Computed values

Task: estimate the PET-MAD-S 1.6 (machine-learned potential) result for AgLiS<sub>4</sub>Sc<sub>2</sub> [I-4].
Answer: E<sub>form</sub> -1.58 eV/atom

Task: estimate the GGA-PBEsol result for Be3ZnSe4 [P-43m].
Answer: E<sub>form</sub> -0.75 eV/atom

Task: estimate the r2SCAN+D3(BJ)-ATM result for AsBa<sub>4</sub>Cl<sub>5</sub> [Immm].
Answer: E<sub>form</sub> -2.59 eV/atom

Q: What does LAK give for GePb<sub>4</sub>S<sub>3</sub>Se<sub>2</sub> [I4mm] (remark: doubtful: it includes the strain energy of another functional's geometry)?
A: The E<sub>form</sub> is -0.58 eV/atom.